Computed values

Within DFT (r2SCAN), Ge at the Σ5 (001) twist grain boundary in fcc Ir (0.74 nm² per solute atom) (remark: not checked against measurements) is found to have a FS segregation energy with the solute in its most stable site on either fracture surface, substitutional site in bulk Ir as zero (negative = bound) of -2.75 eV.
ruthenium at the coincidence-lattice interface of iridium (111) with the (0001) face of β-phase Si3N4 (one solute per 1.60 nm² of interface, lattice-matched at 25:3 surface cells with a 30° twist, mismatch strain of 3.2% and 3.2% taken up by Si3N4) was studied in DFT (r2SCAN) (remark: not checked against measurements; an idealized interface, with no sites tried inside the Si3N4; the fracture surfaces are metastable; includes a transfer of charge that parted faces wouldn't have), where its free-surface segregation energy of a solute from a substitutional site in bulk Ir to the Si3N4 fracture surface (negative if bound) equals 1.73 eV.